With r2SCAN, we obtain for RhIr2Sn3 (P63/mmc) a mass density of 12.09 g/cm³, an E_compound − E_competing phases of 5 meV per atom, a cohesive energy of the solid of 5.24 eV per atom and a DOS at the Fermi level of 0.37 per eV per atom.
With r2SCAN, we obtain for MgIr3O8 (Cmmm, #65) a mass density of 9.53 g/cm³, an E_compound − E_competing phases of -9 meV per atom, a cohesive energy of the solid of 5.07 eV per atom and a DOS at the Fermi level of 0.42 per eV per atom.
With r2SCAN, we obtain for Ca3Be3Te2O12 (Ia-3d, #230) a mass density of 4.65 g/cm³, an E_compound − E_competing phases of -6 meV per atom and a cohesive energy of the solid of 5.26 eV per atom.
Calculations on Ti6Ni17Si7 (Fm-3m, #225) with r2SCAN yield a mass density of 7.06 g/cm³, an E_compound − E_competing phases of 11 meV per atom, a cohesive energy of the solid of 5.35 eV per atom and a DOS at the Fermi level of 0.47 per eV per atom.
Calculations on TaRe3C2 (P-6m2, #187) with r2SCAN yield a mass density of 17.57 g/cm³, an E_compound − E_competing phases of 152 meV per atom, a cohesive energy of the solid of 7.78 eV per atom and a DOS at the Fermi level of 0.43 per eV per atom.
With r2SCAN, we obtain for WSb2O6 (Cmce) (no spin) a mass density of 6.76 g/cm³ and a cohesive energy of the solid of 5.13 eV per atom. In experiments on WSb2O6 (tungstibite, P21212), the density is 6.9 g/cm³ (single crystal).
Calculations on PbBiMnO4 (P21, #4) with r²SCAN+U yield a mass density of 7.87 g/cm³ and an E_compound − E_competing phases of 12 meV per atom.
Calculations on TmAsS (Pnma, #62) with r²SCAN+rVV10 yield a mass density of 7.77 g/cm³, an E_compound − E_competing phases of -74 meV per atom and a DOS at the Fermi level of 0.01 per eV per atom.
Calculations on BaLa2PtO5 (P4/mbm) with r2SCAN yield a mass density of 8.08 g/cm³, an E_compound − E_competing phases of -41 meV per atom and a cohesive energy of the solid of 6.21 eV per atom.
With r2SCAN, we obtain for ZnGa2ZrN4 (P3m1) a mass density of 6.17 g/cm³, an E_compound − E_competing phases of 17 meV per atom and a cohesive energy of the solid of 4.87 eV per atom.
With r2SCAN, we obtain for InAlO3 (Pnma) a mass density of 6.44 g/cm³, an E_compound − E_competing phases of 47 meV per atom and a cohesive energy of the solid of 5.44 eV per atom.
Calculations on LaTiN2 (P4/nmm) with LDA yield a mass density of 6.53 g/cm³, an E_compound − E_competing phases of 65 meV per atom and a DOS at the Fermi level of 0.33 per eV per atom.
Calculations on CaIn2O4 (Fd-3m) with r2SCAN yield a mass density of 5.55 g/cm³, an E_compound − E_competing phases of 15 meV per atom and a cohesive energy of the solid of 4.84 eV per atom.
Calculations on K2NaSbSeS3 (Cmc21, #36) with r²SCAN+rVV10 yield a mass density of 3.07 g/cm³, an E_compound − E_competing phases of 1 meV per atom and a cohesive energy of the solid of 3.24 eV per atom.
With LDA, we obtain for PtSbSe (P213) a mass density of 10.57 g/cm³, an E_compound − E_competing phases of 10 meV per atom and a DOS at the Fermi level of 0.40 per eV per atom.
With r2SCAN, we obtain for GaAsO4 (I41md, #109) a mass density of 6.05 g/cm³ and a cohesive energy of the solid of 4.44 eV per atom. When GaAsO4 (hexagonal, P3121) is measured, the density is 4.2 g/cm³.